We ran HSE06 hybrid DFT on Co in an interstitial position (Co_i) in zincblende SiC (q = -1) and found that its Co–C distance to the 4 nearest C neighbors is 1.99 angstrom, its longitudinal force constant ΦL(Co–C) for the 4 C atoms nearest to Co is 10.6 eV/Å², its Co–Si distance to the 6 nearest Si neighbors is 2.22 angstrom and its longitudinal force constant ΦL(Co–Si) for the 6 Si atoms nearest to Co is 4.5 eV/Å².